First-principles data

Compound & Symmetry & System & Method & Remark & Result \\
\hline
Ga-doped wurtzite AlN with Ga on 16.7% of cation sites & - & stress-free, one quasi-random Al40Ga8N48 cell, lowest unconstrained path found for polarization reversal in 48 formula units & r2SCAN+rVV10 & not checked against measurements & ΔE_sw (switching barrier) 97.4 meV per formula unit \\
an isolated pair of neutral Y and Tl atoms & - & lowest electronic state found, relative to the separate atoms & scalar-relativistic Hartree-Fock & not checked against measurements & interaction energy at a separation of 0.8 Å 720.4 eV; interaction energy at a separation of 0.9 Å 443.7 eV; interaction energy at a separation of 1 Å 281.2 eV \\
dried amorphous SiO2, with strained, exposed Si and 1.4 free OH per nm² & - & F atom (bonded to Si of the surface; one of 2 alike) of reacted HfF4 (split into F2Hf (on O) and 2 × F (on Si)), coverage 0.69 per nm² & r2SCAN ΔSCF on r2SCAN+rVV10 geometries & not checked against measurements; one small patch, and a learned potential made the glass; the surface is metastable, as it has a lower form; other products may be lower & F 1s XPS chemical shift referenced to the F atom bonded to Hf in the free HfF₄ molecule -0.22 eV; ΔBE_initial(F 1s) vs. F bonded to Hf in HfF₄(g) -0.12 eV; final-state term of ΔBE(F 1s) vs. gas-phase HfF₄ (reference F bonded to Hf) -0.10 eV \\
Si₂N₂O & No. 36 & B-for-Si substitution complexed with a H interstitial defect, charge 0, C1 symmetry, local vibrational mode: the 2nd highest of 2, in a phonon gap & r²SCAN & - & fraction of the mode's kinetic energy on one O atom 0.96 Å from the defect H atom 0.37; fraction of the mode's kinetic energy localized on the defect's H atom 0.22; kinetic energy fraction of the mode localized on a Si atom near the defect 0.16; fractional contribution to the mode's kinetic energy from the larger contributor of 2 nitrogen atoms 1.49 Å from the defect's boron 0.05; fractional contribution to the mode's kinetic energy from the smaller contributor of 2 nitrogen atoms 1.49 Å from the defect's boron 0.02; fraction of the mode's kinetic energy on one N atom 1.48 Å from the defect B atom 0.02 \\
W_5 on unpassivated Si(100) p(2×2) (buckled-dimer reconstruction) & - & lowest form found, unreacted with the surface & GGA-PBEsol & the same calculation in r2SCAN+rVV10 missed its lab check; may include a change of the surface itself; an atom lies within the surface; a larger cell may hold a lower, longer shape; rests on an intact structure that is metastable against reacting with the surface; a cluster changed between flat and heaped in this method; the flat form isn't level & energy gain per atom on clustering of isolated adatoms (positive if clustering is favorable) 0.74 eV; E_detach (one atom to an isolated adatom) 0.49 eV \\
low-density amorphous InGaZnO₄ (4.75 g/cm³) & - & H atom (neighbours In at 1.75 Å (which has 4 O), Zn at 1.76 Å (3 O); nearest O at 2.73 and 2.77 Å; H at 2.00 Å) at an O vacancy holding two H (charge 0; as two H on metals; the missing O was bonded to 1 In, 1 Ga and 1 Zn; nearest metals Ga at 2.0 Å, Zn at 2.2 Å, In at 2.2 Å, Ga at 3.0 Å and Zn at 3.7 Å) & r²SCAN & such values missed their lab check, which had only other elements; a learned potential made the glass & nuclear quadrupole coupling constant C_Q of ²H 0.063 MHz; electric-field-gradient (EFG) asymmetry η 0.47 \\
β-Si₃N₄(0001) with NH₂ and NH coverages of 6.0 and 6.0 nm⁻² & - & band of the symmetric N-H stretch of hydrogen-bonded NH2 bonded to Hf and Si (one mode per cell) at the reacting site before the step N-HfCl3* + NH3 → N-HfCl2(NH2)* + HCl (earlier: HfCl4 binds at N-H and loses Cl as HCl), 1.5 nm² cell & r2SCAN+rVV10 & such values missed their lab check in r2SCAN+rVV10 & harmonic vibrational wavenumber ν̃ 3379 cm-1; harmonic freq. (deuterated, H → D) 2446 cm-1 \\
Si(nPr)Cl3 adsorbed on bare monoclinic WO3(001) & - & coverage 0.92 per nm², reacted: split into SiC3H7Cl2 (on O and W) and Cl (on W), 1 Si-Cl bond opened & r2SCAN+rVV10 & not checked against measurements; other products may be lower & reactive adsorption energy relative to the gas-phase molecule (negative = exothermic) -1.31 eV \\
FSG (SiOF) with 7 at.% F (modeled as Si₃₆F₈O₆₈) & - & reaction Si-F + H2 → Si-H + HF of one molecule with one Si-F bond, at one 1.58 Å bond picked for a low product, with the attacked Si bonded to 1 F and 3 O, and the leaving F to 1 Si, at the transition state & r2SCAN+rVV10 & the glass is a bond-switching model & imaginary wavenumber ν̃‡ with the spectator glass atoms fixed 755 cm-1; distance between the attacked Si and the leaving F 2.07 Å; Si(attacked)–H(attacking, from the molecule) distance 1.62 Å; distance d(H–H) between the molecule's attacking atom and the atom being transferred 0.98 Å; F···H distance (leaving atom to transferred atom) 1.18 Å \\
Ir & No. 225 & unsupported (111) film with a thickness of 0.44 nm, made, 2 atomic layers & RPBE on rescaled r2SCAN geometries & this method missed its lab check on elements' work functions & Φ 5.29 eV \\
the aqueous cleavage of the Zn-O bond of Zn(OH)(H2O)2-OZn(OH)(H2O)2 (a cluster model of an oxide of In, Ga, Zn or Sn, such as IGZO or ITO) by H2PO4⁻ & - & 3 further explicit waters, etchant at 1 mol/L, an alternative to the lowest path found, a path on which the metal first binds the new group & ωB97M-V/C-PCM//B3LYP-D4 & this method missed its lab check; the metal has fewer neighbors than in many solids, so may react far more easily than its film; the metal may hold too few waters; ωB97M-V's barriers on metals are below measured ones; forms with a further bridge, which can be much lower, were left out & overall free-energy barrier ΔG‡ (25 °C, largest climb from the reactants or any earlier minimum) 46.8 kJ mol⁻¹ \\
supported tungsten cluster of 2 atoms on uncovered CoSi₂(111) (Si-Co-Si trilayer-terminated) & - & lowest flat-lying form & r2SCAN+rVV10 & the flat form isn't level & closest W···W contact within the cluster 2.41 Å; minimum distance to surface Co atoms 2.28 Å; net Bader charge of the cluster 0.44 e; Hirshfeld net spin population N↑ − N↓ of the cluster 0.0 Bohr magnetons; cluster/support interaction energy with the isolated cluster kept at its adsorbed geometry (positive for attraction) 9.94 eV \\